Simulation summary

HSE06 run on cesium copper selenide (CsCuSe) (space group P21/m, #11) finished: unit cell dimension a = 5.524 Å, cell length b = 15.61 Å, lattice parameter c = 5.265 Å, D_calc = 4.030 g/cm^3, average nearest-neighbor distance = 2.742 Å, average nearest-neighbor distance around Se (CN = 2) = 2.280 Å
HSE06 run on ZnCd4S2Se3 (space group R3m, #160), +1% (0001) biaxial strain finished: unit cell dimension a = 4.239 Å, lattice parameter c = 51.51 Å, D_calc = 5.071 g/cm^3, average nearest-neighbor distance = 2.555 Å, min. Cd–1NN distance = 2.542 Å, maximum distance from Cd to its first-shell neighbors = 2.654 Å